Simulation summary

reaction Cu(hfac)(vtms)* → Cu(hfac)* + vtms* on Al-terminated θ-CuAl2(001) precovered with 5.5 CH3 per nm², 1.83 nm² cell, hfac: hexafluoroacetylacetonate, vtms: vinyltrimethylsilane, SiC5H12 | RPBE//rev-vdW-DF2 (remark: the surface itself rearranges; the layer rearranges into a higher form than its reference, and a lower one may exist; it may split as it lands; the saddle has no imaginary mode on a rigid slab; further bonds break past the saddle; the reactant is unbound in this method, so this means little) | forward barrier E_a,fwd, referenced to the adsorbed reactant 0.69 eV